Calculated properties

At the DFT-LDA level, Cr3Si-type Mo3Al shows an enthalpy of formation of -0.3 eV/atom.
According to DFT (PBEsol), Ti3ZnCu2Ga6 [#12] has an enthalpy of formation of -0.4 eV/atom.
According to DFT (PBEsol), La6InAgZn4 [#139] has an enthalpy of formation of -0.3 eV/atom.
At the r2SCAN meta-GGA level, ZnSn3O4 [#25] (remark: doubtful: it includes the strain energy of another functional's geometry) shows an enthalpy of formation of -1.3 eV/atom.
At the HSE06 hybrid DFT level, W4MoC5 [#38] shows an enthalpy of formation of -0.2 eV/atom.
At the r2SCAN meta-GGA level, AgZr2Al [P4/mmm] shows an enthalpy of formation of -0.3 eV/atom.
At the DFT (PBEsol) level, GePbCSn [P-4m2] shows an enthalpy of formation of 0.8 eV/atom.
At the r2SCAN meta-GGA level, KNa3Te2 [#115] shows an enthalpy of formation of -1.1 eV/atom.
According to r2SCAN meta-GGA, BaAu2SnSe4 [I222] has an enthalpy of formation of -0.8 eV/atom.
At the HSE06 hybrid DFT level, RbBaSrTlI6 [#146] shows an enthalpy of formation of -1.7 eV/atom.
At the HSE06 hybrid DFT level, Li2PbGeCl6 [R3] shows an enthalpy of formation of -1.4 eV/atom.
At the vdW-DF3-opt2 level, Zn3HgS4 [#38] shows an enthalpy of formation of -0.6 eV/atom.
According to PET-OMat-S (machine-learned potential), BaSr3Ga4In4 [Pm] has an enthalpy of formation of -0.5 eV/atom.
At the r²SCAN+rVV10 level, YHAt2 [#194] (remark: doubtful: it includes the strain energy of another functional's geometry) shows an enthalpy of formation of -1.4 eV/atom.
According to PET-OMAD-S (machine-learned potential), SrCaRu4P4 [#65] has an enthalpy of formation of -1.0 eV/atom.
According to PET-OMAD-S (machine-learned potential), Ti3Nb [#63] has an enthalpy of formation of 0.0 eV/atom.
According to DFT (PBEsol), LaMoN3 [#40] has an enthalpy of formation of -1.0 eV/atom.
According to r²SCAN+D3(BJ), NbTeS4 [#12] has an enthalpy of formation of -0.6 eV/atom.
According to DFT (PBEsol), RuCoAl [#63] has an enthalpy of formation of -0.2 eV/atom.
According to DFT (PBEsol), Nb2AuC [#160] has an enthalpy of formation of -0.5 eV/atom.
According to rev-vdW-DF2, MgCuSe2 [#8] (remark: doubtful: it includes the strain energy of another functional's geometry) has an enthalpy of formation of -0.6 eV/atom.
At the r²SCAN+SOC level, Zn4SSe2Te [#160] (remark: doubtful: it includes the strain energy of another functional's geometry) shows an enthalpy of formation of -0.5 eV/atom.
At the DFT-LDA level, Zr2PdAl3 [#166] (remark: doubtful: it includes the strain energy of another functional's geometry) shows an enthalpy of formation of -0.7 eV/atom.
According to r²SCAN+SOC, Ta5NbN6 [#139] has an enthalpy of formation of -0.8 eV/atom.
At the r2SCAN meta-GGA level, In2Al3AsP4 [#160] shows an enthalpy of formation of -0.6 eV/atom.
At the SevenNet-l3i5 (machine-learned potential) level, RbNaH2 [#38] shows an enthalpy of formation of -0.1 eV/atom.
According to DFT-LDA, Ta4Pd5Pt [Cmmm] (remark: doubtful: it includes the strain energy of another functional's geometry) has an enthalpy of formation of -0.4 eV/atom.
According to r²SCAN+SOC, Mg3Cu2Zn [Cmmm] (remark: doubtful: it includes the strain energy of another functional's geometry) has an enthalpy of formation of -0.1 eV/atom.
At the SevenNet-0 (machine-learned potential) level, Pb2GeSi7 [#160] (remark: doubtful: it relaxed to a cell whose proportions differ from the given one's by over 8%) shows an enthalpy of formation of 0.3 eV/atom.
According to SevenNet-l3i5 (machine-learned potential), IrGaO4 [#109] has an enthalpy of formation of -1.1 eV/atom.
According to mBEEF, RbNa2H3 [Immm] has an enthalpy of formation of -0.3 eV/atom.
According to DFT (PBEsol), silver aluminium diselenide [#115] has an enthalpy of formation of -0.5 eV/atom.